DFT results

HSE06 predicts that CSi5 (space group R32) has a theoretical lowest direct band-gap energy E_dir of 1.527 eV. GW (G₀W₀@HSE06) predicts that ZrAs2O6F2 (space group P-3m1) ([0001] axis strained uniaxially by +2.4%) has a theoretical lowest direct band-gap energy E_dir of 7.478 eV. LDA predicts that RaPtCl6 (space group R-3m) has a theoretical lowest direct band-gap energy E_dir of 1.604 eV. LDA predicts that CsRbK4Br6 (space group C2/m) has a theoretical lowest direct band-gap energy E_dir of 4.392 eV. GW (G₀W₀@HSE06) predicts that Zn2Sb2O7 (space group C2/m) ([001] axis strained uniaxially by -1.2%) has a theoretical lowest direct band-gap energy E_dir of 4.554 eV. HSE06 predicts that ordered Mg0.5Cd0.5S0.5Se0.5 (space group R3m) ([0001] axis strained uniaxially by +1.5%) has a theoretical lowest direct band-gap energy E_dir of 2.124 eV, a total energy per atom referenced to zero strain of 1.256 meV/atom and an axial stress under uniaxial loading (tensile positive) of 1.051 GPa. HSE06 predicts that Ga2Sc3N5 (space group C2/m) (on the lattice of Ga2Al3N5) has a theoretical lowest direct band-gap energy E_dir of 2.493 eV. PBEsol predicts that Cd5Hg3S8 (space group P3m1) (-0.8% biaxial strain in the (11-20) plane) has a theoretical lowest direct band-gap energy E_dir of 0.237 eV.